Simulation summary

When InAu2Sb (space group Pm) is calculated with DFT-LDA (remark: doubtful: it includes the strain energy of another functional's geometry), the energy of formation is -0.14 eV/atom.